DFT results

We ran hybrid DFT (HSE06) on the Y_Hf–Sr_Hf pair in monoclinic HfO2 (remark: the host may rearrange around Sr_Hf–Y_Hf(0); the host may rearrange around Sr_Hf(+2); the host may rearrange around Y_Hf(+1)) and found that its binding energy of the complex (Fermi level at the host's own trapped hole's level, positive = bound) is -0.27 eV.
When the Ti_Hf–Al_Zr pair in monoclinic ZrHfO4 (#7) (long-range-ordered alloy) is calculated with hybrid DFT (HSE06), the binding energy of the complex (Fermi level in the middle of the gap, positive = bound) is 0.24 eV, the binding energy of the complex (Fermi level at the conduction band minimum, positive = bound) is -0.13 eV and the binding energy of the complex (neutral defects, positive = bound) is 0.18 eV.
When the O_As–O_As pair in ZB GaAs is calculated with DFT (r2SCAN) (remark: the host may rearrange around O_As–O_As(0); the host may rearrange around O_As(-1)), the binding energy of the complex ((O_As-O_As)^0 from O_As^- + O_As^+, positive = bound) is 1.44 eV.
When the H_i–Mg_Cu pair in cubic Cu2O (#224) is calculated with hybrid DFT (HSE06) (remark: the host may rearrange around Mg_Cu–H_i(+1)), the binding energy of the complex ((Mg_Cu-H_i)^+ from Mg_Cu^+ + H_i^0, positive = bound) is 0.70 eV.
We ran hybrid DFT (HSE06) on K on Sn's site next to Na on Sn's site in alpha-SnO (P4/nmm) and found that its binding energy of the complex (Fermi level at the valence band maximum, positive = bound) is -0.16 eV, its binding energy of the complex (Fermi level in the middle of the gap, positive = bound) is -0.16 eV, its binding energy of the complex (Fermi level at the conduction band minimum, positive = bound) is -0.16 eV and its binding energy of the complex (neutral defects, positive = bound) is -0.16 eV.
When the N_O–N_O pair in theta-Al2O3 (#12) is calculated with hybrid DFT (HSE06), the binding energy of the complex (Fermi level at the valence band maximum, positive = bound) is 1.57 eV, the binding energy of the complex (Fermi level in the middle of the gap, positive = bound) is 0.76 eV, the binding energy of the complex (Fermi level at the conduction band minimum, positive = bound) is -0.59 eV and the binding energy of the complex (neutral defects, positive = bound) is 2.02 eV.
When the H_i–N_B pair in hexagonal BN is calculated with hybrid DFT (HSE06) (remark: some electrons of N_B–H_i(-3) may be the host's own; N_B–H_i(-3) may not be converged; the host may rearrange around N_B(-1)), the binding energy of the complex ((N_B-H_i)^3- from N_B^- + H_i^- + e⁻, positive = bound) is 2.29 eV.
When the V_C–B_C pair in 4H-SiC is calculated with hybrid DFT (HSE06), the binding energy of the complex (Fermi level at the valence band maximum, positive = bound) is 0.47 eV, the binding energy of the complex (Fermi level in the middle of the gap, positive = bound) is 1.16 eV, the binding energy of the complex (Fermi level at the conduction band minimum, positive = bound) is -0.17 eV and the binding energy of the complex (neutral defects, positive = bound) is 2.03 eV.
We ran hybrid DFT (HSE06) on the V_Al–S_N pair in wurtzite AlN (#186) (remark: S_N–v_Al can rearrange into a lower defect; v_Al can rearrange into a lower defect) and found that its binding energy of the complex ((S_N-V_Al)^+ from S_N^+ + V_Al^0, positive = bound) is 2.15 eV, its binding energy of the complex ((S_N-V_Al)^0 from S_N^+ + V_Al^-, positive = bound) is 2.60 eV, its binding energy of the complex ((S_N-V_Al)^- from S_N^+ + V_Al^2-, positive = bound) is 2.98 eV and its binding energy of the complex ((S_N-V_Al)^2- from S_N^+ + V_Al^3-, positive = bound) is 3.34 eV.
When the Mg_Zr–Al_Zr pair in monoclinic ZrO2 is calculated with hybrid DFT (HSE06) (remark: the host may rearrange around Al_Zr–Mg_Zr(+2); the host may rearrange around Al_Zr(+1); the host may rearrange around Mg_Zr(+2)), the binding energy of the complex (Fermi level at the host's own trapped hole's level, positive = bound) is 0.81 eV.
We ran hybrid DFT (HSE06) on Ga on In's site next to interstitial F in bixbyite In2O3 (Ia-3) (remark: Ga_In–F_i(+2) can rearrange into a lower defect; Ga_In–F_i can rearrange into a lower defect; F_i(+1) can rearrange into a lower defect; F_i can rearrange into a lower defect) and found that its binding energy of the complex ((Ga_In-F_i)^2+ from Ga_In^+ + F_i^+, positive = bound) is 0.38 eV.
We ran hybrid DFT (HSE06) on the N_Si–Ge_Si pair in Si-I and found that its binding energy of the complex (Fermi level at the valence band maximum, positive = bound) is 0.02 eV, its binding energy of the complex (Fermi level in the middle of the gap, positive = bound) is 0.16 eV, its binding energy of the complex (Fermi level at the conduction band minimum, positive = bound) is 0.21 eV and its binding energy of the complex (neutral defects, positive = bound) is 0.16 eV.
We ran hybrid DFT (HSE06) on the Bi_Ge–Al_Ge pair in diamond-cubic Ge and found that its binding energy of the complex (Fermi level at the valence band maximum, positive = bound) is 0.41 eV, its binding energy of the complex (Fermi level in the middle of the gap, positive = bound) is 0.41 eV, its binding energy of the complex (Fermi level at the conduction band minimum, positive = bound) is 0.41 eV and its binding energy of the complex (neutral defects, positive = bound) is 1.15 eV.
When the P_N–Cd_Ga pair in wurtzite GaN (#186) is calculated with hybrid DFT (HSE06) (remark: Cd_Ga–P_N(+4) can rearrange into a lower defect; Cd_Ga–P_N(+4) may not be converged; Cd_Ga–P_N can rearrange into a lower defect), the binding energy of the complex ((Cd_Ga-P_N)^4+ from Cd_Ga^+ + P_N^+ + 2 h⁺, positive = bound) is 2.55 eV.
When F on O's site next to La on Hf's site in HfSiO4 (I41/amd) is calculated with hybrid DFT (HSE06) (remark: the host may rearrange around F_O–La_Hf(-2); the host may rearrange around F_O(-1)), the binding energy of the complex ((F_O-La_Hf)^2- from F_O^- + La_Hf^-, positive = bound) is -0.03 eV.
When the V_Sb–Si_Sb pair in zinc blende GaSb (#216) is calculated with DFT (r2SCAN) (remark: Si_Sb–v_Sb(-2) can rearrange into a lower defect; the host may rearrange around Si_Sb–v_Sb(-2); Si_Sb–v_Sb can rearrange into a lower defect; v_Sb(-1) can rearrange into a lower defect; v_Sb can rearrange into a lower defect), the binding energy of the complex ((Si_Sb-V_Sb)^2- from Si_Sb^- + V_Sb^-, positive = bound) is -0.04 eV.
We ran DFT (r2SCAN) on the Mg_Ga–C_O pair in beta-Ga2O3 (remark: the host may rearrange around C_O–Mg_Ga(+3)) and found that its binding energy of the complex ((C_O-Mg_Ga)^3+ from C_O^4+ + Mg_Ga^-, positive = bound) is 1.14 eV.
We ran DFT (r2SCAN) on the Zn_Ga–Sn_Ga pair in monoclinic ZnGaInO4 (#10) (long-range-ordered alloy) and found that its binding energy of the complex ((Sn_Ga-Zn_Ga)^+ from Sn_Ga^+ + Zn_Ga^0, positive = bound) is 0.24 eV and its binding energy of the complex ((Sn_Ga-Zn_Ga)^0 from Sn_Ga^+ + Zn_Ga^-, positive = bound) is 0.54 eV.
We ran PBE0 on the Sn_Si–Ga_Si pair in alpha-quartz SiO2 and found that its binding energy of the complex ((Ga_Si-Sn_Si)^0 from Ga_Si^0 + Sn_Si^0, positive = bound) is 0.16 eV and its binding energy of the complex ((Ga_Si-Sn_Si)^- from Ga_Si^- + Sn_Si^0, positive = bound) is -0.05 eV.
We ran hybrid DFT (HSE06) on Al on Si's site next to Hf on Si's site in beta-Si3N4 (P63/m) (remark: some electrons of Al_Si–Hf_Si(-3) may be the host's own; some electrons of Hf_Si(-2) may be the host's own) and found that its binding energy of the complex (Fermi level at the conduction band minimum, positive = bound) is -0.83 eV.
We ran hybrid DFT (HSE06) on the Sc_Mg–Ga_Mg pair in periclase (MgO) and found that its binding energy of the complex (Fermi level at the valence band maximum, positive = bound) is -0.48 eV, its binding energy of the complex (Fermi level in the middle of the gap, positive = bound) is -0.48 eV, its binding energy of the complex (Fermi level at the conduction band minimum, positive = bound) is 0.46 eV and its binding energy of the complex (neutral defects, positive = bound) is 1.44 eV.
When C on S's site next to C on S's site in 2H-MoS2 (P63/mmc) is calculated with hybrid DFT (HSE06), the binding energy of the complex (Fermi level at the valence band maximum, positive = bound) is 0.72 eV, the binding energy of the complex (Fermi level in the middle of the gap, positive = bound) is 0.92 eV, the binding energy of the complex (Fermi level at the conduction band minimum, positive = bound) is 0.72 eV and the binding energy of the complex (neutral defects, positive = bound) is 0.72 eV.
When the V_O–V_O pair in hexagonal La2O3 is calculated with hybrid DFT (HSE06) (remark: v_O–v_O(+4) may not be converged), the binding energy of the complex ((V_O-V_O)^4+ from V_O^2+ + V_O^2+, positive = bound) is -0.80 eV.
We ran hybrid DFT (HSE06) on the O_S–C_S pair in 2H-WS2 (remark: C_S–O_S(-1) has its parts in two layers) and found that its binding energy of the complex (Fermi level in the middle of the gap, positive = bound) is -0.03 eV.